{"compound": "InGaAlAs3", "space_group": "P3m1", "method": "SCAN", "energy of formation [eV per atom]": -0.41}
{"compound": "trigonal PtTeSe", "space_group": "P-3m1", "method": "r2SCAN+D3(BJ)", "density of states within about 0.4 eV of the Fermi level [states/eV per atom]": 0.325, "shear modulus (Hill average) [GPa]": 32.34, "Young's modulus (Hill average) [GPa]": 80.56, "elastic constant C11 [GPa]": 171.8, "elastic constant C12 [GPa]": 56.67, "elastic constant C13 [GPa]": 33.98}
{"compound": "Ca4Au3Sb", "space_group": "I4/mmm", "method": "HSE12s", "density of states within about 0.2 eV of the Fermi level [states/eV per atom]": 0.426}
{"compound": "monoclinic Ti2LaKO6", "space_group": "C2/m", "method": "r2SCAN", "computed band gap [eV]": 3.98}
{"compound": "MnRu2Al3", "space_group": "P4/mmm", "system": "on the lattice of MnFe2Al3", "method": "r2SCAN", "remark": "doubtful: a control may not isolate what it is meant to, or may not be quite as described", "net moment [μB per atom]": 0.51}
{"compound": "rhombohedral Ta8Te3", "space_group": "R-3m", "method": "optPBE-vdW", "density of states within about 0.4 eV of the Fermi level [states/eV per atom]": 1.013}
{"compound": "Li2SrAsP", "space_group": "I4mm", "method": "SCAN", "energy of formation [eV per atom]": -0.97}
{"compound": "orthorhombic MgPbSe2", "space_group": "Pmmn", "method": "rev-vdW-DF2", "density [g/cm³]": 5.582, "mean distance to the nearest neighbour [Å]": 2.703, "lattice constant a [Å]": 4.340, "lattice constant b [Å]": 4.511, "lattice constant c [Å]": 11.84, "mean distance from the Mg site to its 4 nearest neighbours [Å]": 2.599}
{"compound": "monoclinic CoFe5MnGe", "space_group": "P2/m", "system": "under biaxial strain of +1% in the (100) plane", "method": "HISS", "net moment [μB per atom]": 2.54}
{"compound": "trigonal Sn5SiGe6", "space_group": "P3m1", "system": "under biaxial strain of -2% in the (0001) plane", "method": "r2SCAN", "density of states within about 0.4 eV of the Fermi level [states/eV per atom]": 0.065, "energy relative to the unstrained cell [meV/atom]": 10.23, "mean in-plane stress, positive in tension [GPa]": -2.935}
{"compound": "AlB4As3P2", "space_group": "Fmm2", "method": "HSE06", "computed band gap [eV]": 0.38}
{"compound": "rock-salt KCl", "space_group": "Fm-3m", "method": "PBEsol", "static permittivity": 5.2, "experiment": "static permittivity 4.68 (NaCl structure)"}